Calculated properties

AgInGeTe3S in P1
functional: LC-ωPBE
computed band gap: 5.68 eV

SiGe in P21
functional: DFT (LDA)
computed band gap: 0.78 eV
observed: Si0.5Ge0.5 (alloy, amorphous): optical gap 1.43 eV (film, hydrogenated a-Si,Ge:H, about 50 at.% Ge, magnetron sputtered, Tauc plot)

Ag2CdSnSTe3 in Cm
functional: hybrid DFT (HSE06)
computed band gap: 0.37 eV

intermetallic CuRh2Pt in I4/mmm
functional: AM05
computed band gap: 0.00 eV

CsRbLi2BrCl3 in Cm
functional: WC
computed band gap: 4.51 eV

cadmium iridium germanide CdIr2Ge2 in I4/mmm
functional: hybrid DFT (HSE06)
computed band gap: 0.00 eV

Cs2HfBr2I4 in C2/m
functional: hybrid DFT (HSE06)
computed band gap: 3.22 eV

L11 CuNi
functional: DFT (r2SCAN)
computed band gap: 0.00 eV